formula	space group	case	theory	remark	result
NiAs-type PtSb	-	-	LAK	-	electronic DOS in a window of about ±0.2 eV centered on the Fermi energy 0.462 states/eV per atom; Fermi velocity averaged over the Fermi surface 7.376 10⁵ m/s
Cu₃Sn	Pm3̄m, cubic	on the lattice of Pt3Sn	DFT-PBE	-	electronic DOS in a window of about ±0.2 eV centered on the Fermi energy 0.355 states/eV per atom; Fermi velocity averaged over the Fermi surface 9.900 10⁵ m/s
iridium disulphide (IrS₂)	P4₂/mnm, tetragonal	-	MS2	-	electronic DOS in a window of about ±0.2 eV centered on the Fermi energy 0.850 states/eV per atom
antiperovskite Ti₃InC	-	on the lattice of Ti3AlC	DFT-r2SCAN	-	electronic DOS in a window of about ±0.2 eV centered on the Fermi energy 0.596 states/eV per atom
antiperovskite Sc3InC	Pm-3m	-	DFT-PBEsol	doubtful	electronic DOS in a window of about ±0.2 eV centered on the Fermi energy 0.154 states/eV per atom
TiNbC₂	P4/mmm, tetragonal	-	DFT-r2SCAN	-	electronic DOS in a window of about ±0.2 eV centered on the Fermi energy 0.305 states/eV per atom; Fermi velocity averaged over the Fermi surface 6.745 10⁵ m/s
hexagonal tungsten monocarbide	-	-	optB88-vdW	-	electronic DOS in a window of about ±0.2 eV centered on the Fermi energy 0.144 states/eV per atom
Ge₂SiC	P4̄m2, tetragonal	-1.5% biaxial strain in the (001) plane	DFT (LDA)	-	electronic DOS in a window of about ±0.2 eV centered on the Fermi energy 0.068 states/eV per atom